Within r²SCAN, a (112)-oriented SnSi9 surface (I-4, no. 82) is found to have a surface energy of 1.46 J/m².
Within DFT-LDA, a (110)-oriented HgPt4La surface (F-43m, no. 216) is found to have a surface energy of 1.70 J/m².